DFT results

According to PBEsol, the (110) surface of Y2RuNi in P4/mmm (9.5 Å film) (remark: doubtful) has a D(E) averaged from about 0.2 eV below to about 0.2 eV above EF of 0.820 states/eV per atom.

At the r²SCAN+D3(BJ) level, Al2ZnW in I-4m2, tetragonal shows a computed electronic band gap of 0.00 eV.

At the HSE06 level, RhCs2F4Cl2 in I4/mmm, tetragonal shows a magnetization M of 0.11 μB/atom.

According to PBEsol, Tl3In2I5 in C2/m has a computed largest Eg near the Fermi energy of 1.299 eV and a computed E_gap (HOMO-LUMO) of 1.299 eV.